Simulation summary

Q: What does LAK on r²SCAN geometries give for a Ga atom (bonded to 4 O; 3.84 Å from the defect) at interstitial H (charge -1; as H on metal; nearest metals Zn at 1.8 Å, Zn at 2.0 Å, Ga at 2.0 Å, Ga at 2.8 Å and Zn at 3.1 Å) in amorphous InGaZnO4 (cooled at 3 K/ps) (remark: such values missed their lab check; a learned potential made the glass; usually not the lowest form at this charge; the sign means little, as η is near 1)?
A: The quadrupole coupling C_Q of ⁷¹Ga is -24.0 MHz.

Task: estimate the HSE06 on r²SCAN geometries result for a Ga atom (bonded to 4 O at 1.85 to 1.90 Å) (the higher in coupling of 2 such) in Ga₂O₃ (amorphous) (quenched structure 2, no defects) (remark: such values missed their lab check; a learned potential made the glass; the sign means little, as η is near 1).
Answer: quadrupole coupling C_Q of ⁷¹Ga 17.4 MHz